Simulation summary

amorphous Ti–Cu–Si (53 at.% Ti, 15 at.% Cu and 32 at.% Si); r2SCAN meta-GGA (remark: a learned potential made the glass); harmonic heat capacity (100 K): 0.266 J/(g K); harmonic heat capacity (150 K): 0.379 J/(g K); harmonic heat capacity (200 K): 0.444 J/(g K); harmonic heat capacity (250 K): 0.482 J/(g K); harmonic heat capacity (300 K): 0.505 J/(g K); harmonic heat capacity (400 K): 0.531 J/(g K)
amorphous Ge–Sb–Se (44 at.% Ge, 20 at.% Sb and 36 at.% Se); r²SCAN+rVV10 (remark: a learned potential made the glass); harmonic heat capacity (500 K): 0.289 J/(g K); harmonic heat capacity (600 K): 0.291 J/(g K)
amorphous Si3B2 (mass density 1.956 g cm⁻³); r²SCAN+rVV10 (remark: a learned potential made the glass); harmonic heat capacity (100 K): 0.305 J/(g K); harmonic heat capacity (150 K): 0.501 J/(g K); harmonic heat capacity (200 K): 0.655 J/(g K); harmonic heat capacity (250 K): 0.769 J/(g K); harmonic heat capacity (300 K): 0.854 J/(g K); harmonic heat capacity (400 K): 0.965 J/(g K)
amorphous Ge–Sb–Te–Se (5 at.% Ge, 17 at.% Sb, 32 at.% Te and 46 at.% Se); r²SCAN+rVV10 (remark: a learned potential made the glass); harmonic heat capacity (500 K): 0.243 J/(g K); harmonic heat capacity (600 K): 0.244 J/(g K)
amorphous Hf53Al34Sr13 oxynitride with 46% N; r²SCAN+rVV10 (remark: a learned potential made the glass); harmonic heat capacity (500 K): 0.383 J/(g K); harmonic heat capacity (600 K): 0.398 J/(g K)
amorphous As–Te–Se (11 at.% As, 59 at.% Te and 30 at.% Se); r²SCAN+rVV10 (remark: a learned potential made the glass); harmonic heat capacity (100 K): 0.187 J/(g K); harmonic heat capacity (150 K): 0.209 J/(g K); harmonic heat capacity (200 K): 0.218 J/(g K); harmonic heat capacity (250 K): 0.223 J/(g K); harmonic heat capacity (300 K): 0.226 J/(g K); harmonic heat capacity (400 K): 0.229 J/(g K)
amorphous TaTiGeNbOx (Ta:Ti:Ge:Nb = 50:22:20:8); r²SCAN+rVV10 (remark: a learned potential made the glass); harmonic heat capacity (100 K): 0.158 J/(g K); harmonic heat capacity (150 K): 0.234 J/(g K); harmonic heat capacity (200 K): 0.293 J/(g K); harmonic heat capacity (250 K): 0.339 J/(g K); harmonic heat capacity (300 K): 0.373 J/(g K); harmonic heat capacity (400 K): 0.420 J/(g K)
amorphous B0.554N0.446:H (8 at.% H, mass density 2.849 g cm⁻³); r²SCAN+rVV10 (remark: a learned potential made the glass); harmonic heat capacity (100 K): 0.104 J/(g K); harmonic heat capacity (150 K): 0.261 J/(g K); harmonic heat capacity (200 K): 0.453 J/(g K); harmonic heat capacity (250 K): 0.652 J/(g K); harmonic heat capacity (300 K): 0.841 J/(g K); harmonic heat capacity (400 K): 1.16 J/(g K)
amorphous zirconium hafnium germanium oxide (Zr0.41Hf0.37Ge0.22O2); r²SCAN+rVV10 (remark: a learned potential made the glass); harmonic heat capacity (100 K): 0.148 J/(g K); harmonic heat capacity (150 K): 0.226 J/(g K); harmonic heat capacity (200 K): 0.288 J/(g K); harmonic heat capacity (250 K): 0.334 J/(g K); harmonic heat capacity (300 K): 0.368 J/(g K); harmonic heat capacity (400 K): 0.412 J/(g K)
amorphous Zr–Pd–N (58 at.% Zr, 8 at.% Pd and 34 at.% N); r2SCAN meta-GGA (remark: a learned potential made the glass; some cells are partly ordered); harmonic heat capacity (500 K): 0.355 J/(g K); harmonic heat capacity (600 K): 0.361 J/(g K)
amorphous Ge–Te (37 at.% Ge and 63 at.% Te); r²SCAN+rVV10 (remark: a learned potential made the glass); harmonic heat capacity (100 K): 0.184 J/(g K); harmonic heat capacity (150 K): 0.208 J/(g K); harmonic heat capacity (200 K): 0.218 J/(g K); harmonic heat capacity (250 K): 0.223 J/(g K); harmonic heat capacity (300 K): 0.226 J/(g K); harmonic heat capacity (400 K): 0.229 J/(g K)
amorphous BiAlTeOx (Bi:Al:Te = 35:19:46); r²SCAN+rVV10 (remark: a learned potential made the glass); harmonic heat capacity (500 K): 0.372 J/(g K); harmonic heat capacity (600 K): 0.383 J/(g K)